First-principles data

We ran r2SCAN+rVV10 on Ba2PbO4(110) [I4/mmm] with an Ag(111) [Fm-3m] overlayer, coincidence cell 3 (remark: this method failed a lab check: work of separation) and found that its work of separation W_sep is 1.02 J/m².
We ran r2SCAN+rVV10 on Ge2Sb2Te5(0001) [P-3m1] with a SrS2(100) [I4/mcm] overlayer and found that its work of separation W_sep is 0.429 J/m², its shortest distance across the interface is 3.27 Å and its interface dipole is -0.129 eV.
We ran r2SCAN+rVV10 on Co2B(110) [I4/mcm] with a Fe3Al(111) [Fm-3m] overlayer and found that its work of separation W_sep is 6.20 J/m², its shortest distance across the interface is 2.31 Å and its ΔΦ (Fe3Al relative to Co2B) is -0.980 eV.
When ZnSe(100) [F-43m] with a TiAl(110) [P4/mmm] overlayer is calculated with r2SCAN+rVV10 (remark: this method failed a lab check: work of separation), the work of separation W_sep is 1.72 J/m².
When Sr4As2O(001) [I4/mmm] with a Pt(111) [Fm-3m] overlayer is calculated with r2SCAN+rVV10 (remark: this method failed a lab check: work of separation), the work of separation W_sep is 1.87 J/m².
We ran r2SCAN+rVV10 on ZrSiO4(100) [I4_1/amd] with a CaSO4(001) [Cmcm] overlayer and found that its work of separation W_sep is 0.635 J/m², its shortest distance across the interface is 2.31 Å and its interface dipole is 0.113 eV.
We ran r2SCAN+rVV10 on P4/nmm ZrSiSe(001) on P63/mmc Ru(10-11) and found that its work of separation W_sep is 2.06 J/m², its shortest distance across the interface is 2.48 Å and its ΔΦ (ZrSiSe relative to Ru) is -0.108 eV.
When Cmcm VB(001) on R-3c Zr3O(10-11) is calculated with r2SCAN+rVV10, the work of separation W_sep is 4.24 J/m², the shortest distance across the interface is 2.45 Å and the ΔΦ (VB relative to Zr3O) is 0.867 eV.
We ran r2SCAN+rVV10 on RbF(100) [Fm-3m] with a RbI(100) [Fm-3m] overlayer and found that its work of separation W_sep is 0.186 J/m², its shortest distance across the interface is 2.95 Å and its interface dipole is 0.663 eV.
When KTbS2(10-14) [R-3m] with a CaSe(100) [Fm-3m] overlayer is calculated with r2SCAN+rVV10, the work of separation W_sep is 1.05 J/m², the shortest distance across the interface is 2.82 Å and the interface dipole is 0.288 eV.
We ran r2SCAN+rVV10 on InSe(0001) [P-6m2] with a BaCu2S2(101) [Pnma] overlayer and found that its work of separation W_sep is 0.347 J/m² and its shortest distance across the interface is 2.36 Å.
When YOF(0001) [R-3m] with a VRh3(100) [Pm-3m] overlayer is calculated with r2SCAN+rVV10 (remark: this method failed a lab check: work of separation), the work of separation W_sep is 0.754 J/m².
We ran r2SCAN+rVV10 on Fm-3m PbF2(111) on P21/m HfS3(001), fit 2 and found that its work of separation W_sep is 0.327 J/m², its shortest distance across the interface is 3.20 Å and its interface dipole is 0.379 eV.
When R-3m As(0001) on P63/mmc WS2(0001) is calculated with r2SCAN+rVV10 (remark: this method failed a lab check: work of separation), the work of separation W_sep is 0.296 J/m².
We ran r2SCAN+rVV10 on TaS3(10-2) [P2_1/m] with an Au(100) [Fm-3m] overlayer and found that its work of separation W_sep is 0.585 J/m², its shortest distance across the interface is 2.41 Å and its ΔΦ (Au relative to TaS3) is -0.201 eV.
We ran r2SCAN+rVV10 on BeTe(111)B [F-43m] with a ThNi2(0001) [P6/mmm] overlayer, coincidence cell 2 (remark: this method failed a lab check: work of separation) and found that its work of separation W_sep is 2.04 J/m².
We ran r2SCAN+rVV10 on LaOF(100) [P4/nmm] with a ZnSe(110) [F-43m] overlayer and found that its work of separation W_sep is 1.20 J/m², its shortest distance across the interface is 1.96 Å and its interface dipole is 2.45 eV.
We ran r2SCAN+rVV10 on BiOI(001) [P4/nmm] with an Au(100) [Fm-3m] overlayer (remark: this method failed a lab check: work of separation) and found that its work of separation W_sep is 0.483 J/m².
When HoN(100) [Fm-3m] with an Ag(111) [Fm-3m] overlayer is calculated with r2SCAN+rVV10 (remark: this method failed a lab check: work of separation), the work of separation W_sep is 1.23 J/m².
We ran r2SCAN+rVV10 on CoSi2(110) [Fm-3m] with a TmTl(110) [Pm-3m] overlayer, coincidence cell 2 and found that its work of separation W_sep is 2.68 J/m², its shortest distance across the interface is 2.77 Å and its ΔΦ (TmTl relative to CoSi2) is -1.14 eV.
We ran r2SCAN+rVV10 on Nb2O5(111) covered by Sn(100) (remark: this method failed a lab check: a work of adhesion's change between two substrates) and found that its work of separation W_sep is 0.510 J/m², its work of adhesion (lesser of the work of separation and twice the metal surface energy) is 0.508 J/m² and its Young's contact angle is 98.3 °.
When Fm-3m Au(100) on P4/nmm NaMgAs(001) is calculated with r2SCAN+rVV10 (remark: this method failed a lab check: work of separation), the work of separation W_sep is 1.02 J/m².
We ran r2SCAN+rVV10 on P42/mnm MgF2(100) on Fm-3m CaTe(100) and found that its work of separation W_sep is 0.755 J/m², its shortest distance across the interface is 2.26 Å and its interface dipole is 0.407 eV.
We ran r2SCAN+rVV10 on Mg(10-10) [P6_3/mmc] with a ZrPtGe(101) [Pnma] overlayer and found that its work of separation W_sep is 2.44 J/m², its shortest distance across the interface is 2.48 Å and its ΔΦ (ZrPtGe relative to Mg) is 0.904 eV.